Computed values

TaMnRuGa (F-43m); r²SCAN + SOC; orbital contribution to the Mn magnetic moment with spins oriented along the c axis: 0.013 μB; μ_orb of Mn (spins ∥ a): 0.012 μB; μ_orb of Ru (spins ∥ a): -0.004 μB
MgV₂Pd₉ (P4/mmm); r²SCAN + SOC; orbital contribution to the V magnetic moment with spins oriented along the c axis: 0.004 μB; μ_orb of V (spins ∥ a): 0.011 μB
Rb₂MnSe₂ (Ibam); r²SCAN + SOC; μ_orb of Mn (spins ∥ a): 0.016 μB; Mn orbital moment for magnetization along the b axis: 0.016 μB
Li₄GaRuO₆ (C2); r²SCAN + SOC; local orbital moment on Ru with [0.26 −0.03 1] as the spin quantisation axis: -0.013 μB; local orbital moment on Ru with [0.15 1 0.10] as the spin quantisation axis: -0.009 μB